DFT results

At the r2SCAN level, tetragonal Ru2NiCuAl2 in P4mm (+1% uniaxial strain parallel to [100]) shows a cell volume per atom of 12.6 Å³/atom.